Calculated properties

We ran DFT-PBEsol on Al₆P₅As in P3m1 and found that its average volume per atom is 20.8 Å^3/atom. When SnWO5 in Pm is calculated with DFT-PBEsol, the me* is 0.50 m₀. When a two-dimensional (2D) nanosheet of CdF₂ (both in-plane lattice constants changed by +3%) is calculated with DFT (LDA), the calculated lowest direct bandgap is 3.706 eV. We ran DFT-PBE on Ga₂Al₂Sb₃As in Fmm2 and found that its average volume per atom is 28.4 Å^3/atom.